Computed values

At the r2SCAN+SOC level, RuAl8 [I4/mmm] shows a density of states within about 0.2 eV of the Fermi level of 0.406 states/eV per atom.